First-principles data

Mn2LaSi2 [I4/mmm] was studied in DFT (r2SCAN), where its formation energy per atom equals -0.63 eV/atom.
Within hybrid DFT (HSE06), CsI2Br [Pnma] is found to have a computed E_gap of 2.82 eV.
the 4H polytype of SiC containing 10^20 Al dopant atoms/cm³ after 2000 °C growth in a 10^−1 bar hydrogen ambient with anion share 0.5 followed by annealing at 1200 °C was studied in HSE06 defect energies in mass action (remark: hydrogen from H2 or its compound with the anion, whichever gives it the lower chemical potential; in holes, at the solubility limit), where its log10 of the maximum achievable doping in cm⁻³ equals 18.90.
Within PBEsol, InP: InP with 1 P, 1 Si, 1 Zn and 1 H added, and 2 In removed, structure b69a34 is found to have an E − E_start of -0.24 eV.